Calculated properties

Si DB (N_3 back-bonds) with added H, Si₃N₄ on polar Al₀.₂₅Ga₀.₇₅N, near-interface, 1.0 Å into the amorphous Si3N4 from interface 2, the N face, (000-1), of Al0.25Ga0.75N against Si3N4 | r2SCAN meta-GGA (remark: one site in one model; a lower structure may be missing; the defect moves or rebonds away from this site; not checked against measurements) | binding energy (positive if bound) relative to interstitial H 5.7 Å into the amorphous Si3N4 (Fermi level at the CBM of Al0.25Ga0.75N) 1.15 eV